First-principles data

## Cr2PdNi3P3 (Amm2, orthorhombic)
PBEsol results
E_mix (ref. PdNiP and CrNiP, both P-62m): -7.285 meV atom⁻¹
ν_H: 0.304
longitudinal sound velocity v_l (polycrystalline): 6.215 km/s
transverse sound velocity v_t of the polycrystalline aggregate: 3.295 km/s
Debye characteristic temperature from elastic data: 486.9 K